DFT results

r²SCAN run on interstitial H near the Si(001)/HfO2 interface, 0.8 Å into the amorphous HfO2 from interface 2, the lower (001) face of Si against HfO2, bonded to 1 O at charge +1, bonded to 2 Hf at charge -1 (remark: one site in one model; one charge is only metastable; its rebonding leaves an atom further out short of a bond; its depth differs with its charge; the same calculation in HSE06 missed its lab check) finished: energy of the 0/-1 charge transition level above the valence-band maximum of silicon = -0.47 eV
HISS run on Si vacancy near the Al2O3/Si(001) interface, 1.8 Å into the Si from interface 2, the lower (001) face of Si against Al2O3, at a site bonded to 4 Si (remark: one site in one model; a nearby site is lower; a lower state of another sort isn't counted; the defect moves or rebonds away from this site; includes a wider rearrangement of the stack; the carrier is trapped on other atoms nearby; the same calculation in HSE06 missed its lab check) finished: energy of the 0/-1 charge transition level above the valence-band maximum of silicon = 1.30 eV
HISS run on H_i near the SiO2/Si(001) interface in model 3, z = 1.3 Å into a-SiO2 (z = 0 at interface 1), nearest bonded atoms 1 Si at q = +1 and 1 Si at q = -1 (remark: one site in one model; one charge is only metastable; its rebonding leaves an atom further out short of a bond; the H stays a proton, with its electrons on the stack's own atoms; the same calculation in HSE06 missed its lab check) finished: energy of the +1/0 charge transition level above the valence-band maximum of silicon = 1.71 eV, energy of the 0/-1 charge transition level above the valence-band maximum of silicon = 1.43 eV
r²SCAN run on H-containing Si vacancy near the interface of Si4O5N2 on (001) Si, distance from interface 1 into the Si: 1.0 Å (remark: one site in one model; the defect moves or rebonds away from this site; the same calculation in HSE06 missed its lab check) finished: energy of the 0/-1 charge transition level above the valence-band maximum of silicon = 0.76 eV